Computed values

The reaction O-H* + GaCl3 → O-GaCl2* + HCl (first ligand exchange) on hydroxylated rutile SnO2(110) at terminal and bridging OH coverages of 4.7 and 4.7 per nm² (1.29 nm² cell) was studied in r²SCAN+rVV10 (remark: this method missed its lab check on barriers; a lower path may exist; other bonds change too; sensitive to the slab's thickness), where its activation barrier (from the adsorbed state) equals 1.18 eV and its overall barrier (largest rise from any state to a later one, desorption included) equals 1.42 eV.